r²SCAN run on Ca6Mg2O in Fm-3m, P substituting for O, 1 in 4 finished: near-Fermi-level density of states (DOS, window half-width ≈ 0.4 eV) = 0.750 states/eV per atom
PBEsol run on tetragonal Y-Rh-Au compound YRhAu2 in P4/mmm, point defect B_i^{×}, 32-site supercell (remark: doubtful) finished: near-Fermi-level density of states (DOS, window half-width ≈ 0.4 eV) = 0.351 states/eV per atom
TM run on monoclinic platinum niobium sulfide PtNb2S6 in C2/m, free-standing 2D crystal, 1L finished: near-Fermi-level density of states (DOS, window half-width ≈ 0.2 eV) = 0.142 states/eV per atom
rVV10 run on 1T-hafnium disulfide in P-3m1, point defect Ir_Hf, 1/9 substitution (remark: doubtful: the moment doesn't fit the electron count, so bands are partly filled on this k-mesh) finished: net spin magnetic moment per cell = 0.656 μB, largest atomic spin magnetic moment = 0.209 μB
r²SCAN run on monoclinic SnGe2Si3N8 in Cc finished: ε∞ (isotropic average) = 4.513, orientationally averaged refractive index in the long-wavelength limit = 2.124
r²SCAN run on orthorhombic WSi5C6 in Pmm2 finished: a-axis length = 3.057 angstrom, lattice parameter b = 9.466 angstrom, c = 4.470 angstrom
r²SCAN run on orthorhombic Rh-Ni compound Rh4Ni (0 0 1) surface in Immm, slab thickness = 6.6 Å (remark: doubtful) finished: surface energy γ = 2.3 J m-2
r²SCAN run on tetragonal yttrium manganese gold carbide Y2MnAuC in P4/mmm, point defect N_C, 1/6 substitution (remark: doubtful: the result may have an error that comes from the set-up or the analysis) finished: largest atomic spin magnetic moment = 3.208 μB
r²SCAN run on tetragonal Ca-La-Pd compound CaLa3Pd12 in P4/mmm, point defect Va_Pd^{×} (site 5 of 5), 32-atom supercell, referenced to the pure elements finished: ΔEf = 1.2 eV
PET-OMAD-S (machine-learned potential) run on orthorhombic Ti5WGe2Si2 in Cmmm finished: ΔEf = -0.4 eV per atom
SCAN+rVV10 run on marcasite-type NiSe2 in Pnnm, (001) surface, 9.1 Å film finished: near-Fermi-level density of states (DOS, window half-width ≈ 0.2 eV) = 0.709 states/eV per atom
HSE12s run on CaTiNbIr2 in I-4m2, Sc substituting for Ca, 1 in 5 finished: near-Fermi-level density of states (DOS, window half-width ≈ 0.4 eV) = 0.511 states/eV per atom
PBEsol run on cubic niobium nitride (NbN) in Pm-3m finished: near-Fermi-level density of states (DOS, window half-width ≈ 0.4 eV) = 0.709 states/eV per atom
optPBE-vdW run on BaPdGeSi2 in I4mm finished: near-Fermi-level density of states (DOS, window half-width ≈ 0.2 eV) = 0.369 states/eV per atom
r²SCAN run on monoclinic lanthanum aluminum selenide LaAlSe3 in C2/m, point defect As_Se (next to 2 Al), 1/18 substitution finished: net spin magnetic moment per cell = 1 μB, largest atomic spin magnetic moment = 0.311 μB
r²SCAN+rVV10 run on LaPdTl in P31m finished: near-Fermi-level density of states (DOS, window half-width ≈ 0.4 eV) = 0.609 states/eV per atom
r²SCAN+rVV10 run on Mg2CuInS4 in I-42m, Mn substituting for Cu, 1 in 4 (remark: doubtful: the moment doesn't fit the electron count, so bands are partly filled on this k-mesh) finished: calculated largest eigenvalue gap in the neighborhood of the Fermi level = 1.227 eV, calculated electronic gap between occupied and empty levels = 0.000 eV
r²SCAN+rVV10 run on monoclinic tantalum molybdenum rhenium selenide TaMoReSe6 in Cm, free-standing 2D crystal, 3-layer (remark: doubtful) finished: ionisation energy = 5.1 eV
PBEsol+SOC run on tetragonal nickel antimonide Ni8Sb (0 0 1) surface in I4/mmm, slab thickness = 3.6 Å (remark: doubtful: it includes the strain energy of another functional's geometry) finished: surface energy γ = 2.1 J m-2
PBEsol run on orthorhombic Mg-Sc-Ga compound MgScGa (0 0 1) surface in Pnma, slab thickness = 12.4 Å finished: surface energy γ = 1.3 J m-2
optB88-vdW run on trigonal CaCoTeO6 in P312 finished: near-Fermi-level density of states (DOS, window half-width ≈ 0.4 eV) = 0.443 states/eV per atom, spin polarization near the Fermi level = -69.33 %, largest atomic spin magnetic moment = 0.662 μB
HSE06 run on cubic Ta-Nb-V-W compound TaNbVW (1 1 0) surface in F-43m, slab thickness = 6.7 Å finished: workfunction = 4.9 eV
HISS run on Ir7Ga in Fm-3m, Ni substituting for Ir (next to 12 Ir), 3.57% Ni finished: near-Fermi-level density of states (DOS, window half-width ≈ 0.4 eV) = 0.493 states/eV per atom
r²SCAN run on YPd2Sn in Fm-3m finished: near-Fermi-level density of states (DOS, window half-width ≈ 0.2 eV) = 0.473 states/eV per atom, average Fermi velocity = 5.409 10⁵ m/s